Calculated properties

compound & symmetry & functional & remark & mixing energy relative to SiO$_2$ and GeO$_2$ in the P6422 structure [meV per atom] \\
\hline
orthorhombic Si$_2$GeO$_6$ & C222, no. 21 & DFT-PBE & doubtful: the cell and its end members may not have kept one structure & 4.112 \\